First-principles data

r2SCAN+rVV10 predicts that the reaction O-H* + (O)2SiHCl* → (O)3SiH* + HCl (later ligand exchange; following O-H* + SiHCl3 → O-SiHCl2* + HCl and then O-H* + O-SiHCl2* → (O)2SiHCl* + HCl; the grafted Si is bonded to two O of the surface) on hydroxyl-terminated α-Al2O3(0001), 15.3 bridging OH per nm² (1.37 nm² cell) has a d_Si-O (new bond, final state) of 1.64 Å.
r2SCAN+rVV10 gives the etch step (*O)2Si(OH)2 + H2O(g) → (*O)Si(OH)3 + *OH (H2O breaking the Si-O back bond) on amorphous SiO2 surface with an OH density of 4.1 nm⁻² (at a site where one Si atom starts bonded to O at 1.60, O at 1.63, O at 1.64, O at 1.64 Å, 1.45 nm² cell) (remark: one patch of a glass that a learned potential made; one site of one small amorphous model; the surface is metastable, as it has a lower form) a bond distance of the new Si–O bond in the final state of 1.63 Å and a bond distance of the new O–H bond in the final state of 0.98 Å.